* triclinic ZnGaAlTeSe3 in P1, triclinic: HSE06 hybrid DFT computed energy gap 2.37 eV
* PbCl4 in C2/c: r2SCAN+rVV10 density ρ 3.93 g/cm3, energy relative to competing phases 109 meV/atom, E_coh per atom 2.52 eV/atom
* CaO in P63/mmc: the study of doping limits (r2SCAN, against HSE06's band edges) p-type doping limit above the VBM 0.06 eV, n-type dopability limit below the conduction-band minimum (CBM) 0.39 eV
* monoclinic NiCu3Ga in Cm, monoclinic: r2SCAN meta-GGA magnetic moment per atom 0.00 Bohr magnetons per atom